Task: estimate the DFT-HSE06 result for BAl3N3P in #38.
Answer: softest optical mode frequency at q = 0 (negative if unstable) 197.1 cm⁻¹

Q: What does DFT-PBEsol give for NaYIn2I6 in R3?
A: The hole effective mass m_h* harmonically averaged over directions is 1.393 mₑ, the G_H is 3.56 GPa, the Hill Young's modulus E_H is 9.85 GPa, the single-crystal elastic constant C11 is 21.27 GPa and the single-crystal elastic constant C12 is 16.18 GPa.

Task: estimate the DFT-r2SCAN result for SrIrGe3 in #107.
Answer: electronic density of states near the Fermi level (within about 0.2 eV) 0.332 states/eV per atom, orientationally averaged unscreened plasma frequency 4.082 eV, ab-plane unscreened plasma frequency 3.720 eV, ω_p ∥ c 4.723 eV, ρ × λ (directional average) 19.74 10⁻¹⁶ Ω m² and in-plane ρλ product 24.46 10⁻¹⁶ Ω m²

Q: What does r2SCAN+rVV10 give for Ta2Mn3Be in #166 (remark: doubtful: it includes the strain energy of another functional's geometry)?
A: The enthalpy of formation is -0.1 eV/atom.

Q: What does DFT-PBEsol give for InPO4 in I41/amd?
A: The computed energy gap is 3.1 eV.
When InPO4 (orthorhombic, Cmcm) is measured, the band gap is 4.5 eV.

Q: What does MACE-MPA-0 (machine-learned potential) give for KRhSe2 in #164 (on the lattice of KRhS2)?
A: The softest optical mode frequency at q = 0 (negative if unstable) is 109.0 cm⁻¹.

Task: estimate the rev-vdW-DF2 result for TiWS2Se2 in P-3m1 (at 6 GPa) (remark: without LO-TO splitting).
Answer: ω_max(Γ) 382 cm⁻¹

Task: estimate the r2SCAN+D3(BJ) result for ZrSn2S5Se in #156.
Answer: electron effective mass 0.58 mₑ